BN in F4̄3m, O_N-Hᵢ, charge +1, spin 1/2, about C3v symmetry, nucleus: B with 4 N at 1.54 to 1.57 Å, 3.32 Å from the atom with the most spin, mean of 3 alike by DFT-HSE06 (remark: this charge is never the stable one) -> quadrupole coupling eQVzz/h of ¹¹B -0.31 MHz, field-gradient asymmetry η 0.79, net spin on the atom (in its Voronoi cell) 0.016 electrons, net s spin on the atom (in its PAW sphere) 0.003 electrons, net p spin on the atom (in its PAW sphere) 0.008 electrons